Computed values

HISS predicts that the P_O defect in IGZO [P2/m, monoclinic] (with an ordered cation distribution, O site with local environment 3 In + 1 Zn, mean neighbour distance 2.12 Å, net spin moment 0 μB when the charge is +7 and 1 μB when it is +6, in a metastable geometry when it is +6) (remark: it has rearranged away from the named sites; one charge is never the lowest (negative U); an unsure charge correction; from an extrapolated curve; such values missed their lab check) has a relaxation energy in charge state +6, from the equilibrium geometry of charge state +7 of 1.15 eV and a Huang–Rhys factor for lattice relaxation after the charge-state change +7 → +6, evaluated in charge state +6 of 51. HSE06 gives the Br_O defect in corundum (alumina) (spin state with total moment 2 μB for defect charge +3 and 1 μB for defect charge +2) (remark: one charge is never the lowest (negative U); the spin is unsure; such values missed their lab check) a relaxation energy in charge state +3, from the equilibrium geometry of charge state +2 of 1.21 eV, a Huang–Rhys factor for lattice relaxation after the charge-state change +2 → +3, evaluated in charge state +3 of 22, a 1D effective phonon energy ħΩ, charge +3, +3/+2 CCD of 44 meV, a relaxation energy in charge state +2, from the equilibrium geometry of charge state +3 of 1.32 eV, a Huang–Rhys factor for lattice relaxation after the charge-state change +3 → +2, evaluated in charge state +2 of 23 and a 1D effective phonon energy ħΩ, charge +2, +3/+2 CCD of 49 meV. HSE06 predicts that the V_Si–Li_i pair in silicon-I (spin state with total moment 3 μB for defect charge 0 and 2 μB for defect charge -1) (remark: the spin is unsure; such values missed their lab check) has a relaxation energy in charge state 0, from the equilibrium geometry of charge state -1 of 0.17 eV, a Huang–Rhys factor for lattice relaxation after the charge-state change -1 → 0, evaluated in charge state 0 of 9.0, a 1D effective phonon energy ħΩ, charge 0, 0/-1 CCD of 19 meV, a relaxation energy in charge state -1, from the equilibrium geometry of charge state 0 of 0.18 eV, a Huang–Rhys factor for lattice relaxation after the charge-state change 0 → -1, evaluated in charge state -1 of 8.3 and a 1D effective phonon energy ħΩ, charge -1, 0/-1 CCD of 22 meV. r²SCAN predicts that the Cd_Si defect in 4H-silicon carbide (hexagonal Si site, spin moment 1 μB in charge state -1 and 0 μB in charge state -2) (remark: such values missed their lab check) has a relaxation energy in charge state -1, from the equilibrium geometry of charge state -2 of 0.22 eV, a Huang–Rhys factor for lattice relaxation after the charge-state change -2 → -1, evaluated in charge state -1 of 3.1, a 1D effective phonon energy ħΩ, charge -1, -1/-2 CCD of 55 meV, a relaxation energy in charge state -2, from the equilibrium geometry of charge state -1 of 0.27 eV, a Huang–Rhys factor for lattice relaxation after the charge-state change -1 → -2, evaluated in charge state -2 of 3.7 and a 1D effective phonon energy ħΩ, charge -2, -1/-2 CCD of 62 meV. r²SCAN predicts that the Nb_Si defect in beta-silicon nitride [P63/m, hexagonal] (M_tot = 0 μ_B at q = -3, M_tot = 1 μ_B at q = -4, metastable state at q = -3) (remark: one charge is never the lowest (negative U); an unsure charge correction; such values missed their lab check) has a relaxation energy in charge state -3, from the equilibrium geometry of charge state -4 of 0.74 eV, a Huang–Rhys factor for lattice relaxation after the charge-state change -4 → -3, evaluated in charge state -3 of 14, a 1D effective phonon energy ħΩ, charge -3, -3/-4 CCD of 42 meV, a relaxation energy in charge state -4, from the equilibrium geometry of charge state -3 of 0.73 eV, a Huang–Rhys factor for lattice relaxation after the charge-state change -3 → -4, evaluated in charge state -4 of 14 and a 1D effective phonon energy ħΩ, charge -4, -3/-4 CCD of 42 meV. HSE06 predicts that the C_i defect in monoclinic gallium oxide (spin state with total moment 0 μB for defect charge +2 and 1 μB for defect charge +1) (remark: one charge is never the lowest (negative U); from an extrapolated curve; such values missed their lab check) has a relaxation energy in charge state +1, from the equilibrium geometry of charge state +2 of 1.46 eV and a Huang–Rhys factor for lattice relaxation after the charge-state change +2 → +1, evaluated in charge state +1 of 32. r²SCAN gives a vacancy of Hf in monoclinic HfO2 [P21/c] (net spin 1 μB at charge -3 and 0 μB at charge -4) (remark: one charge is never the lowest (negative U); from an extrapolated curve; such values missed their lab check) a relaxation energy in charge state -3, from the equilibrium geometry of charge state -4 of 0.85 eV and a Huang–Rhys factor for lattice relaxation after the charge-state change -4 → -3, evaluated in charge state -3 of 25. HISS gives the C_i defect in α-quartz silica [P3221, trigonal] (spin state with total moment 0 μB for defect charge 0 and 1 μB for defect charge -1) (remark: such values missed their lab check) a relaxation energy in charge state 0, from the equilibrium geometry of charge state -1 of 2.34 eV and a relaxation energy in charge state -1, from the equilibrium geometry of charge state 0 of 1.75 eV. DD-r²SCAN gives F on N's site in wurtzite GaN [P63mc] (net spin 1 μB at charge +1 and 0 μB at charge 0) (remark: one charge is never the lowest (negative U); such values missed their lab check) a relaxation energy in charge state +1, from the equilibrium geometry of charge state 0 of 1.30 eV, a Huang–Rhys factor for lattice relaxation after the charge-state change 0 → +1, evaluated in charge state +1 of 64, a 1D effective phonon energy ħΩ, charge +1, +1/0 CCD of 18 meV, a relaxation energy in charge state 0, from the equilibrium geometry of charge state +1 of 0.98 eV, a Huang–Rhys factor for lattice relaxation after the charge-state change +1 → 0, evaluated in charge state 0 of 37 and a 1D effective phonon energy ħΩ, charge 0, +1/0 CCD of 24 meV. DD-r²SCAN predicts that the Ge_N defect in wurtzite aluminum nitride [P63mc, hexagonal] (spin state with total moment 2 μB for defect charge +1 and 1 μB for defect charge 0) (remark: such values missed their lab check) has a relaxation energy in charge state +1, from the equilibrium geometry of charge state 0 of 0.78 eV, a Huang–Rhys factor for lattice relaxation after the charge-state change 0 → +1, evaluated in charge state +1 of 16, a 1D effective phonon energy ħΩ, charge +1, +1/0 CCD of 41 meV, a relaxation energy in charge state 0, from the equilibrium geometry of charge state +1 of 0.85 eV, a Huang–Rhys factor for lattice relaxation after the charge-state change +1 → 0, evaluated in charge state 0 of 16 and a 1D effective phonon energy ħΩ, charge 0, +1/0 CCD of 47 meV. r²SCAN predicts that the Ga_As defect in CuAu-type In0.5Ga0.5As (spin state with total moment 0 μB for defect charge 0 and 1 μB for defect charge -1) (remark: one charge would lose its carrier to a band; such values missed their lab check) has a relaxation energy in charge state 0, from the equilibrium geometry of charge state -1 of 0.14 eV, a Huang–Rhys factor for lattice relaxation after the charge-state change -1 → 0, evaluated in charge state 0 of 15, a 1D effective phonon energy ħΩ, charge 0, 0/-1 CCD of 8 meV, a relaxation energy in charge state -1, from the equilibrium geometry of charge state 0 of 0.19 eV, a Huang–Rhys factor for lattice relaxation after the charge-state change 0 → -1, evaluated in charge state -1 of 19 and a 1D effective phonon energy ħΩ, charge -1, 0/-1 CCD of 10 meV. HSE06 predicts that Ru on Ga's site in zinc-blende GaAs [F-43m] (net spin 1 μB at charge 0 and 2 μB at charge -1) (remark: the spin is unsure; such values missed their lab check) has a relaxation energy in charge state 0, from the equilibrium geometry of charge state -1 of 0.17 eV, a Huang–Rhys factor for lattice relaxation after the charge-state change -1 → 0, evaluated in charge state 0 of 12, a 1D effective phonon energy ħΩ, charge 0, 0/-1 CCD of 13 meV, a relaxation energy in charge state -1, from the equilibrium geometry of charge state 0 of 0.16 eV, a Huang–Rhys factor for lattice relaxation after the charge-state change 0 → -1, evaluated in charge state -1 of 12 and a 1D effective phonon energy ħΩ, charge -1, 0/-1 CCD of 13 meV.